First-principles data

formula, symmetry, lab value, theory, remark, enthalpy of formation [eV/atom]
CaCoMnGe2, I-4m2, -, PET-OMat-S (machine-learned potential), -, -0.4
ordered Ta0.5Nb0.5SiAs, P4mm, -, MS1, -, -0.5
Cs2OsO2F4, C2/m, -, DFT (LDA), -, -2.4
ilmenite-type ZnSiO3, -, ZnSiO3 (phase not stated): formation enthalpy -2.555 eV/atom (298 K), hybrid DFT (HSE06), -, -2.3
CaCuGa2Ge, I4mm, -, hybrid DFT (HSE06), doubtful: it includes the strain energy of another functional's geometry, -0.4
Sn7C3, Imm2, -, DFT (LDA), doubtful: it includes the strain energy of another functional's geometry, 0.7
MoRh2Al, P4/mmm, -, DFT (PBEsol), -, -0.6
NbTaS3Se, P3m1, -, r2SCAN+rVV10, -, -1.2